DFT results

| compound | symmetry | system | functional | calculated E_g [eV] |
|---|---|---|---|---|
| orthorhombic Hg3BeSeTe3 | Pmm2 | - | HSE06 hybrid DFT | 0.59 |
| cubic antiperovskite La3AlN | - | - | HSE06 hybrid DFT | 0.00 |
| CdZn3Se3Te | Cm | -1.5% uniaxial strain along [001] | rev-vdW-DF2 | 0.27 |
| monoclinic Te2SeSO8 | Cm | - | DD-r2SCANH | 5.09 |